[AM05] CaPdGa [P2_1/c, no. 14]: calculated band gap = 0.00 eV
[HSEsol] SnMo2Se4Te2 [P3m1]: calculated band gap = 0.00 eV
[DFT (r2SCAN)] Hg3ZnS2Se2 [Cmm2, no. 35], ε_[100] = -3%, uniaxial (remark: doubtful: the gap is so narrow that the bands may be crossed or inverted): calculated band gap = 0.02 eV
[hybrid DFT (HSE06)] TaW4ZrN6 [P-6m2, no. 187], in the TaW4MoN6 lattice: calculated band gap = 0.00 eV
[DFT (PBEsol)] Y2FeO4 [I4/mmm, no. 139], at 6 GPa: calculated band gap = 0.00 eV
[DFT (LDA)] Li2Ba7Sn2P12O40 [P-1]: calculated band gap = 4.24 eV
[HSE06+D3(BJ)] Sc2Si4O11 [P-1, no. 2], at 1.5 GPa: calculated band gap = 6.02 eV
[hybrid DFT (HSE06)] BaTa3O8 [C2/m], on the lattice of BaV3O8: calculated band gap = 0.00 eV